a Ga vacancy near the interface of Al2O3 on Ga-terminated GaAs(001), 9.0 Å into the GaAs from interface 2, the lower cation-terminated (001) face of GaAs against Al2O3, at a site bonded to 4 As by hybrid DFT (HSE06) (remark: one site in one model; a metastable level; the defect moves or rebonds away from this site; not converged with the cell's size; this method missed its lab check) -> transition level below conduction band of GaAs (0/-1) 1.15 eV, transition level above valence band of amorphous Al2O3 (0/-1) 2.91 eV, transition level below conduction band of amorphous Al2O3 (0/-1) 2.53 eV